Computed values

With HSE06+rVV10 on r²SCAN+rVV10 geometries, we obtain for single Cr atom on unsupported 1H-phase WS₂ monolayer with a W vacancy and three of the S atoms bonded to it also missing, cut from the upper face (remark: the same calculation in r2SCAN+rVV10 missed its lab check) an E_ads at the most favorable site, referenced to the isolated atom, positive for binding of 4.12 eV, an energy at the top of the pass-through barrier, relative to the atom far from the sheet of -3.99 eV, an energy relative to an adatom on the pristine sheet at its deepest site of -3.29 eV and a saddle-point energy for permeation through the sheet, relative to an adatom on the pristine sheet of -3.16 eV.

Calculations on a vacancy–Sn defect pair (v_O–Sn_Si) in alpha-quartz SiO₂ (charge state 0) with DFT-r2SCAN (remark: such values missed their lab check; the frozen core may make Si's shifts 10 to 20% too large) yield a Si 2p initial-state CLS (binding-energy scale, perfect-crystal reference) of one atom at a distance of 2.1 Å from the defect centre of 0.58 eV, a Si 2p initial-state CLS (binding-energy scale, perfect-crystal reference) of one atom at a distance of 3.4 Å from the defect centre of -0.37 eV, a Si 2p binding energy shift from the defect-free crystal in the initial-state approximation, for one atom 3.7 Å from the defect centre (lower value of 2 site types at this distance) of -0.49 eV and an initial-state Si 2p core-level binding energy shift relative to the pristine crystal for an atom 3.7 Å from the defect center (higher value of 2 inequivalent site types at that distance) of -0.34 eV.

Calculations on tin substituting for indium near the interface of amorphous HfO₂ on amorphous In₃GaZn₂O₈ (a-In₃GaZn₂O₈ side of interface 1, d = 6.6 Å) with DFT-HSE06 (remark: one site in one model; shallow levels aren't counted) yield a stable charge state across the a-In₃GaZn₂O₈ band gap of 1 e.

Calculations on aqueous-phase [Pd(SO₄)(H₂O)₃] (square planar, singlet, ligand bound by 1 sulfuryl O; ligand, in any protonation state: sulfate) with B3LYP-D4/C-PCM with 12 explicit outer waters yield a mean bond length from Pd to the ligand's sulfuryl O of 2.028 Å, a mean Pd–O(H2O) bond length of 2.042 Å, a number of H-bonds donated to outer-shell waters of 5 and a no. of H-bonds accepted from outer H₂O of 6.

Calculations on Ru(CH3C(O)CHC(CH2)O)(acac)(CO)2 adsorbed on Ru(0001) (acac: acetylacetonate) with rev-vdW-DF2 yield a minimum Ru(ads)-Ru(surf) bond distance of 2.55 Å, a shortest interfacial C–Ru bond, adsorbate C to surface Ru of 2.00 Å, a shortest interfacial O–Ru bond, adsorbate O to surface Ru of 2.07 Å, a shortest interfacial H–Ru bond, adsorbate H to surface Ru of 2.00 Å, a longest C-C bond length in the adsorbate of 1.51 Å and a longest Ru–O bond in the adsorbed species of 2.22 Å.

Calculations on an O atom (bonded to 1 In, 2 Ga and 1 Zn at 1.88 to 2.29 Å) in amorphous multicomponent oxide with In, Ga and Zn cations in a mole ratio of 2:2:1 (undefected host, quenched structure no. 7) with LAK on r²SCAN geometries (remark: such values missed their lab check; a learned potential made the glass) yield a ¹⁷O quadrupolar coupling constant C_Q of -2.81 MHz.

Calculations on RuO4 adsorbed on a full inhibitor layer of CF3COOH (bound by CF3COOH + NH2* → C2O2F3* + NH3; 3.4 per nm²) on a-Si₃N₄ with an areal density of 4.3 per nm² for NH₂ and 4.3 per nm² for NH (at a gas pressure of 10 Pa, in a 1.16 nm² simulation cell) with transition-state theory on optB88-vdW//r²SCAN+rVV10 (remark: not checked against measurements; one patch of a glass that a learned potential made; the slab has a lower form; with estimated vibrations) yield a log10(equilibrium coverage) of the molecularly adsorbed species at 250 °C, as a fraction of sites and with reactions neglected of -6.2.

Calculations on the reaction SiHCl* → Si* + HCl(g) (elimination from an adsorbed fragment; the group's Cl leaves with one of its own H atoms) bridging neighbouring atoms of two dimers in one row (Si and Si) on otherwise clean Si(001)-(2×1) surface (in-plane supercell area 2.36 nm²) with r²SCAN+rVV10 (remark: the saddle covers only part of the step) yield a d(Cl–H) at the TS (bond formed) of 2.79 Å, a TS bond length of the Si–Cl bond that is cleaved of 2.65 Å, a TS bond length of the Si–H bond that is cleaved of 1.49 Å and a lower bound on the imaginary vibrational wavenumber of the transition state of 178 cm-1.

With DFT (LDA), we obtain for Lu,Nb-codoped polar orthorhombic HfO₂ (Pca2₁) with 6.25% Lu and 6.25% Nb on the cation sites (σ = 0, Hf₂₈Lu₂Nb₂O₆₄ SQS (one configuration), monodomain, direction 1 = longest axis, direction 3 = +P defined from the fluorite structure) (remark: not checked against measurements) an elastic stiffness C11 of 420 GPa, an elastic stiffness C22 of 410 GPa, an elastic stiffness C33 of 393 GPa, an elastic stiffness C23 of 138 GPa, an elastic stiffness C13 of 133 GPa and an elastic stiffness C12 of 169 GPa.

Calculations on an O atom (bonded to 1 In and 2 Ga; 2.78 Å from the defect) at an O vacancy holding one H (charge +1; as H on metal; the missing O was bonded to 2 Ga and 1 Zn; nearest metals Ga at 1.7 Å, Ga at 1.9 Å, Zn at 2.3 Å, Ga at 3.6 Å and In at 3.8 Å) in low-density amorphous InGaZnO₄ (4.75 g/cm³) with LAK on r²SCAN geometries (remark: such values missed their lab check; a learned potential made the glass) yield a ¹⁷O quadrupolar coupling constant C_Q of 5.20 MHz.

Calculations on the acid ionization C₄H₁₄N₃⁺(aq) ⇌ H⁺(aq) + C₄H₁₃N₃(aq) (ligand, in any protonation state: diethylenetriamine) with PBE0-D3(BJ)/SMD//B3LYP-D4 with 12 explicit outer waters (remark: the method's mean absolute error on like measurements is 1.6 log units) yield a dissociation constant (pKa, 25 °C) of 8.2.

Calculations on the gas-phase addition of BH₃ to RuO₄ to form RuH(O)₃(BH₂O) with CCSD(T)//ωB97X-D3(BJ) (remark: not checked against measurements; a species has a lower, rearranged form) yield a 298 K reaction enthalpy of -70.4 kJ/mol.

Calculations on Cl atom loss from gaseous NiCl₂(AsH₃) to form NiCl(AsH₃) with B2GP-PLYP-D3(BJ)//ωB97X-D3(BJ) (remark: not checked against measurements) yield a bond dissociation energy at 0 K of 2.37 eV.

Calculations on a Hf atom (bonded to 4 O) of gaseous tetramethoxohafnium (Hf(OMe)4) (in the isolated-molecule limit) with PBEsol ΔSCF on r²SCAN+rVV10 geometries (remark: its lab check passed, but lacked some of these elements; its calibration, in a metal, may not carry over; less sure for a transition metal in a compound) yield a Hf 4f7/2 BE (vs. E_vac, one-point calibration to experiment) of 21.20 eV.

With ωB97X-D3(BJ), we obtain for gaseous ZrCl4(NH3)⁻ (doublet, anion of: amminetetrachlorozirconium) a shortest centre–ligand Zr–Cl bond distance of 2.457 Å, a longest Zr(center)–Cl(ligand) distance of 2.476 Å, a distance between Zr and N of 2.426 Å, a minimum Cl-Zr-Cl angle of 96 °, a widest Cl–Zr–Cl angle of 135 ° and a Cl-Zr-N bond angle (min.) of 78 °.

With DFT-r2SCAN, we obtain for a N atom occupying an O lattice site in hafnon (HfSiO₄) (charge -1, Cs symmetry, local vibrational mode: the highest of 2, mainly a stretch of Si-N) (remark: may lie within the host's longitudinal optical band) a KE(defect N)/KE(mode) of 0.51, a kinetic energy fraction of the mode localized on a Si neighbor at 1.65 Å from the defect N of 0.15 and a polar angle θ of the displacement relative to c (defect N) of 56 °.

With HISS, we obtain for F on O's site in amorphous Ga-Zn oxide (Ga:Zn = 1:5) (at an O site originally bonded to Ga at 1.87 Å, Zn at 2.02 Å, Zn at 2.03 Å, Zn at 2.12 Å) (remark: a learned potential made the glass; not checked against measurements; one site in one model; the ion has left its site, so it's more like an interstitial near a neutral vacancy) a trap depth E_c − E_t (+/-) of -0.11 eV.

With RPBE//r²SCAN+rVV10, we obtain for the ligand transfer F* + Hacac → acac* + HF, which hands acac to a top Y atom (originally bonded to 8 F) on (010) YF₃ (1.66 nm² slab cell) (remark: not checked against measurements) a ΔE_ads before reaction (negative if bound) of 0.12 eV, an energy of the separated products relative to the separated reactants of 0.78 eV, an energy of the adsorbed products relative to the separated reactants, before desorption of 0.36 eV and a desorption energy (E_des) of the gas-phase product of 0.42 eV.

Calculations on an O atom (bonded to 2 In and 1 Zn; 3.52 Å from the defect) at interstitial H (charge -1; as H on metal; nearest metals Ga at 1.6 Å, Zn at 2.1 Å, In at 2.7 Å, Zn at 3.2 Å and Ga at 3.3 Å) in amorphous multicomponent oxide with In, Ga and Zn cations in a mole ratio of 1:3:6 with LAK on r²SCAN geometries (remark: such values missed their lab check; a learned potential made the glass; usually not the lowest form at this charge; includes a lasting rearrangement of the glass) yield a ¹⁷O quadrupolar coupling constant C_Q of 4.58 MHz.

Calculations on the reaction Rh(cod)(Cp)* → Rh(cyclo[CCHCHCHCH])(cod)* + H* on Rh(111) (cod: 1,5-cyclooctadiene) with harmonic transition-state theory on RPBE//rev-vdW-DF2 yield a log10 of the reverse rate coefficient in s⁻¹ per surface site at 300 °C, for unit coverages of the reacting species of -1.5 and a reactive sticking coefficient at 300 °C (log10) of -11.4.

Calculations on antipolar orthorhombic (Pbca) Hf0.5Zr0.5O2 (clamped to the polar phase's (001) plane at +2% biaxial strain, in its own lowest orientation, one quasi-random Hf16Zr16O64 cell) with DFT (LDA) (remark: not checked against measurements) yield a total energy difference with respect to the Pca2_1 ferroelectric film of -24.4 meV per formula unit.

With r²SCAN+rVV10, we obtain for hydroxylated anatase TiO₂(001) (4.7 terminal OH per nm²) with adsorbed SiBr₄ (non-dissociative adsorption, θ = 0.78 nm⁻²) (remark: not checked against measurements; the real surface's reconstruction is left out) an adsorption energy E_ads (negative = exothermic) of -0.65 eV.

With HSE06-D3(BJ)//r²SCAN+rVV10, we obtain for the reaction EtOH → OEt* + H* (by O-H scission; EtOH = ethanol) on amorphous HfO2 with 6.7 OH per nm² (1.19 nm² cell) (remark: r2SCAN+rVV10 missed its lab check on barriers; one patch of a glass that a learned potential made) a ΔE‡ (from the adsorbed state) of 0.59 eV and a saddle-point energy relative to the isolated reactants of -0.57 eV.

Calculations on the Ir_Ti defect 4.7 Å beneath the Si-terminated (111) surface of C54-TiSi₂ (a < b < c setting) with r²SCAN+rVV10 on rescaled rev-vdW-DF2 geometries (remark: the same calculation in rev-vdW-DF2 missed its lab check on pure metals; the clean surface is partly reconstructed) yield a substitution energy E_sub (Ir on the Ti site, elemental solid reference states) of 1.02 eV.